Calculated properties

| formula | space group | system | theory | D(E) averaged from about 0.2 eV below to about 0.2 eV above E_F [states/eV per atom] |
|---|---|---|---|---|
| BaSrNb2O6 | Imm2 | lattice parameters set to BaSrTi2O6 values | optB88-vdW | 0.217 |
| Pd6Cu2B | Fm-3m | - | DFT (r2SCAN) | 0.497 |